SrMoS4 in I41/amd, +3% biaxial strain in the (001) plane
functional: M06-SX
calculated smallest direct gap: 2.277 eV